Simulation summary

amorphous InGaZnO4 quenched at 270 K/ps, O atom (bonded to 4 Zn; 3.56 Å from the defect) at interstitial H (charge +1; as a hydroxyl; nearest metals Ga at 2.5 Å, Ga at 2.6 Å, Ga at 2.7 Å, In at 2.8 Å and Zn at 2.8 Å) by DFT (r2SCAN) (remark: not checked against measurements; a learned potential made the glass; without the cell's charged background, about 0.2 eV higher per unit of positive charge; with the core hole its sign may differ) → initial-state O 1s binding energy relative to the average for oxygen in the defect-free film -0.77 eV, initial-state O 1s core-level binding energy shift relative to the same atom in the defect-free structure 0.02 eV
amorphous multicomponent oxide with In, Ga and Zn cations in a mole ratio of 2:1:2, O atom (neighbours Zn at 1.93 Å (which has 4 O), Zn at 2.02 Å (4 O), Zn at 2.05 Å (4 O), In at 2.26 Å (5 O); 3.93 Å from the defect) at an O vacancy holding one H (charge -1; as H on metal; the missing O was bonded to 3 In and 1 Ga; nearest metals Ga at 1.6 Å, In at 2.2 Å, In at 2.4 Å, In at 2.5 Å and Ga at 3.4 Å) by DFT (r2SCAN) (remark: not checked against measurements; a learned potential made the glass; the structure isn't a minimum in HSE06; it may ionize in a larger cell; metals trap two of the electrons, and in HSE06 such forms are almost never as stable as charge +1; without the cell's charged background, about 0.2 eV higher per unit of positive charge; with the core hole its sign may differ) → initial-state O 1s binding energy relative to the average for oxygen in the defect-free film -0.56 eV, initial-state O 1s core-level binding energy shift relative to the same atom in the defect-free structure -0.46 eV
amorphous multicomponent oxide with In, Ga and Zn cations in a mole ratio of 3:1:2, O atom (bonded to 2 In and 2 Zn; 3.08 Å from the defect) at an O vacancy holding one H (charge +1; as H on metal; the missing O was bonded to 1 In, 1 Ga and 2 Zn; nearest metals Zn at 2.0 Å, Zn at 2.0 Å, In at 2.5 Å, Ga at 2.9 Å and Ga at 3.2 Å) by DFT (r2SCAN) (remark: not checked against measurements; a learned potential made the glass; without the cell's charged background, about 0.2 eV higher per unit of positive charge; with the core hole its sign may differ) → initial-state O 1s binding energy relative to the average for oxygen in the defect-free film 0.56 eV, initial-state O 1s core-level binding energy shift relative to the same atom in the defect-free structure -0.11 eV
a-In-Zn-O (cation ratio In:Zn = 1:2), O atom (bonded to 1 In and 3 Zn; 1.85 Å from the defect) at interstitial H (charge -1; as a hydroxyl; nearest metals Zn at 2.3 Å, Zn at 2.6 Å, Zn at 2.6 Å, Zn at 2.6 Å and Zn at 2.7 Å) by DFT (r2SCAN) (remark: not checked against measurements; a learned potential made the glass; it may ionize in a larger cell; metals trap two of the electrons, and in HSE06 such forms are almost never as stable as charge +1; without the cell's charged background, about 0.2 eV higher per unit of positive charge; with the core hole its sign may differ) → initial-state O 1s binding energy relative to the average for oxygen in the defect-free film -0.10 eV, initial-state O 1s core-level binding energy shift relative to the same atom in the defect-free structure 0.17 eV
amorphous Ga2O3, O atom (bonded to 3 Ga; 2.68 Å from the defect) (the higher in shift of 2 such) at an O vacancy holding one H (charge -1; as H on metal; the missing O was bonded to 3 Ga; nearest metals Ga at 1.1 Å, Ga at 1.6 Å, Ga at 2.5 Å, Ga at 3.1 Å and Ga at 3.4 Å) by DFT (r2SCAN) (remark: not checked against measurements; a learned potential made the glass; metals trap two of the electrons, and in HSE06 such forms are almost never as stable as charge +1; without the cell's charged background, about 0.2 eV higher per unit of positive charge; with the core hole its sign may differ) → initial-state O 1s binding energy relative to the average for oxygen in the defect-free film -0.35 eV, initial-state O 1s core-level binding energy shift relative to the same atom in the defect-free structure -0.02 eV